Formula & Symmetry & Case & Theory & Remark & Result \\
\hline
LaAl2Si2 & I4/mmm & neutral Al vacancy, 45-atom cell, from the pure elements & DFT (PBEsol) & doubtful & defect formation enthalpy ΔHf 0.12 eV \\
CaNi2 & P6_3/mmc & Ni_{Ca}⁰ center, 36 atoms per supercell & DFT (PBEsol) & doubtful & total spin moment per cell 0.956 Bohr magnetons \\
BrCl3Cs2Sn & I4mm & In_{Sn} center, 1 out of 5 & DFT (r2SCAN) & - & total spin moment per cell 1 Bohr magnetons; highest spin magnetic moment among all atomic sites 0.322 Bohr magnetons \\
CaIn2LaPt4 & P-6m2 & Pd_{Pt} center (next to 3 Ca, 3 In, 1 La and 4 Pt), 1 out of 16 & hybrid DFT (HSE06) & - & energy of substitution 0.03 eV \\
Al2Cu4TiZn & P4/mmm & Ga_{Zn} center, 1 out of 4 & PET-OMat-S (machine-learned potential) & - & energy of substitution 0.12 eV \\
(10-10) Al3Hf2Ru surface & P6_3/mmc & 13.6 Å thin film & DFT (PBEsol) & - & average DOS within approximately ±0.2 eV of the Fermi level 0.827 states/eV per atom \\
rock-salt HgS & Fm-3m & - & DFT (PBEsol) & doubtful & k (589 nm) 0.700 \\
BiMg8 & I4/mmm & - & WC & - & average DOS within approximately ±0.2 eV of the Fermi level 0.403 states/eV per atom \\